Simulation summary

crystal  case  theory  remark  nuclear quadrupole coupling constant C_Q of ¹⁷O [MHz]  quadrupole asymmetry parameter η
glassy InGaZnO₄  O atom (neighbours Ga at 1.81 Å (which has 4 O), Zn at 1.94 Å (4 O), Zn at 2.01 Å (3 O), Zn at 2.46 Å (5 O); 2.49 Å from the defect) at interstitial H (charge -1; as H on metal; nearest metals Zn at 1.7 Å, Zn at 1.8 Å, Ga at 3.0 Å, Ga at 3.0 Å and Zn at 3.2 Å)  HSE06 on r2SCAN geometries  such values missed their lab check; a learned potential made the glass; usually not the lowest form at this charge; the sign means little, as η is near 1  3.34  0.93